face-centered cubic nickel (111) surface, t_film = 18.0 Å | r2SCAN | density of states within about 0.2 eV of the Fermi level: 1.168 states/eV per atom | spin polarisation near the Fermi level: -75.21 % | largest spin moment on one atom: 0.786 μB
WMoIrAg in Pmm2, (010) surface, 6.7 Å film | HSE06 | density of states within about 0.2 eV of the Fermi level: 0.536 states/eV per atom
TaW4Mo (001) surface in P21/m, t_film = 15.5 Å | PBEsol | density of states within about 0.2 eV of the Fermi level: 0.553 states/eV per atom
Pd5Au4Ag2 in P-1, (100) surface, 9.5 Å film | r2SCAN | density of states within about 0.2 eV of the Fermi level: 0.500 states/eV per atom
Sc6Ge2PTe3 (010) surface in C2/m, t_film = 17.7 Å | BEEF-vdW | density of states within about 0.2 eV of the Fermi level: 0.404 states/eV per atom
Cu2Ru3O8 (100) surface in C2/m, t_film = 14.1 Å | r2SCAN+rVV10 | density of states within about 0.2 eV of the Fermi level: 0.381 states/eV per atom | spin polarisation near the Fermi level: -64.56 % | largest spin moment on one atom: 1.176 μB
MoPd5 (010) surface in Cmmm, t_film = 17.4 Å | HSE06 | density of states within about 0.2 eV of the Fermi level: 0.531 states/eV per atom
PdNiCu2 (10-10) surface in R-3m, t_film = 4.5 Å | HSE06 | density of states within about 0.2 eV of the Fermi level: 0.233 states/eV per atom | spin polarisation near the Fermi level: -7.77 % | largest spin moment on one atom: 1.041 μB
YSc2N in R-3m, (11-20) surface, 6.5 Å film | r2SCAN | density of states within about 0.2 eV of the Fermi level: 1.161 states/eV per atom
W2CoPt (100) surface in I4/mmm, t_film = 5.6 Å | BLYP (remark: doubtful) | density of states within about 0.2 eV of the Fermi level: 1.237 states/eV per atom
Pd3Au4 (010) surface in Immm, t_film = 9.8 Å | HSEsol | density of states within about 0.2 eV of the Fermi level: 0.290 states/eV per atom
TiIrZn2 in F-43m, (110) surface, 10.8 Å film | PBEsol (remark: doubtful: the cell's symmetry or starting geometry may have kept it from a lower structure) | density of states within about 0.2 eV of the Fermi level: 0.743 states/eV per atom